| Compound | Symmetry | Case | Functional | Remark | Result |
|---|---|---|---|---|---|
| pristine anatase TiO2(101) | - | ordered monolayer of the carboxylic acid C12H22O2 (R-COOH → RCOO* + H*, R = undec-10-enyl, H* on a surface anion), 5.17 × 10¹⁴ molecules/cm², 2 per cell | r2SCAN+rVV10 on rev-vdW-DF2 geometries | not checked against measurements | SAM formation energy per molecule vs the unfunctionalized surface and gas-phase precursor (negative if exothermic) -2.13 eV |
| monoclinic hafnium(IV) oxide | P2_1/c | titanium at the hafnium position paired with interstitial nitrogen, charge +2, C1 symmetry, local vibrational mode: the 2nd highest of 2, an asymmetric O-N-O stretch | RPBE at r2SCAN's lattice | its lab check passed, but had no case like this | vibrational frequency in the harmonic approximation 904 cm⁻¹ |
| amorphous SiO2 with a monoclinic HfO2(001) overlayer | - | Si atom (bonded to 1 H at 1.46 Å and 3 O at 1.60 to 1.64 Å; bonded to the added H; 1.8 Å into the amorphous SiO2 from the interface) at interstitial H (charge -1; 3.1 Å into the amorphous SiO2 from the interface) in a stack | PBEsol ΔSCF on HSE06 geometries | atoms' shifts narrowly missed their lab check; one small model of the interface; the frozen core made Si's shifts 12% too large in test molecules | Si 2p chemical shift relative to the same atom in the absence of the defect -0.38 eV; initial-state part of the defect-induced Si 2p BE shift (same atom, with vs. without the defect) -0.44 eV; final-state contribution to the Si 2p core-level shift relative to the same atom without the defect 0.06 eV |
| MgCl2(10-14) | - | ligand transfer Cl* + Hdmae → dmae* + HCl (dmae = 2-dimethylaminoethoxide), which hands dmae to a top Mg atom (originally bonded to 5 Cl), 1.56 nm^2 surface supercell | HSE06-D3(BJ)//r2SCAN+rVV10 | not checked against measurements | reactant adsorption energy before reaction (negative means binding) -1.45 eV; reaction energy before product desorption, relative to the separated reactants -0.65 eV; overall reaction energy for the lowest-energy surface structure found, separated reactants to separated products -0.61 eV |
| O loss from adsorbed HCOOH to give CHOH* and O* on Ru(0001) after preadsorption of 1.3 C5H5 per nm² | - | cell cross-section 1.59 nm^2 | r2SCAN+rVV10//rev-vdW-DF2 | not checked against measurements; an adsorbed state may be short-lived | ΔE of reaction with adsorbates at infinite separation -0.70 eV |
| (2×1)-reconstructed Si(100) surface with each dimer atom capped by one F | - | C atom (bonded to 3 H and N; C-N 1.45 Å; one of 3 alike) of intact adsorbed HfCp(NMe2)3, θ = 0.85 nm⁻² | PBEsol ΔSCF on r2SCAN+rVV10 geometries | not checked against measurements; partly dissociated, with a bond stretched by over 18%; at best metastable, as a reacted form is lower | BE(C 1s) − BE(C 1s of C bound to 3 H and one N in gas-phase HfCp(NMe2)3) 0.77 eV |
| AlSc | Pm-3m | freestanding (100) thin film (t = 0.51 nm), 3 atomic planes thick, aluminum outermost on each side | PBEsol on rescaled r2SCAN geometries | not checked against measurements | excess energy with respect to bulk at 0 K with metallic aluminum as the reference for surplus atoms 0.636 eV per atom; surface energy per nominal area at 0 K (excess atoms referenced to Al metal) 1.36 J/m^2 |
| hydroxylated α-Al2O3(0001) slab bearing 15.3 bridging OH per square nanometer of surface | - | band of the O-H stretch of hydrogen-bonded OH bonded to two Al (the lower in wavenumber of 2 such; one mode per cell) at the reacting site before the step O-H* + O-Hf(OH)3* → (O)2Hf(OH)2* + H2O (earlier: HfCl4 binds at O-H and loses Cl as HCl, then H2O replaces the grafted group's Cl with OH, releasing HCl (three times)), supercell cross-section 1.4 nm² | rev-vdW-DF2 | such values missed their lab check in r2SCAN+rVV10 | vibrational frequency in the harmonic approximation 3430 cm⁻¹ |